DFT results

[rVV10] C18H4F4N4O4 [P-1, no. 2]: heat of formation = -0.4 eV atom⁻¹
[r2SCAN] Mn2Ir4GaAl [P4/mmm]: heat of formation = -0.6 eV atom⁻¹
[PBEsol] Mg3GeS2Se2 [Cmmm, no. 65]: heat of formation = -1.1 eV atom⁻¹
[HSE06] YGeSi [Cmcm, no. 63]: heat of formation = -0.6 eV atom⁻¹
[PBEsol] Mg2Ta2O7 [C2/m, no. 12]: heat of formation = -2.9 eV atom⁻¹
[PBEsol+D3(BJ)] PbSiN2 [I-42d, no. 122]: heat of formation = -0.7 eV atom⁻¹
[PET-MAD-S 1.6 (machine-learned potential)] Ga2B2N3Sb [R3m] (remark: doubtful: it includes the strain energy of another functional's geometry): heat of formation = -0.3 eV atom⁻¹
[r2SCAN] InGa2BSb4 [R3m]: heat of formation = 0.1 eV atom⁻¹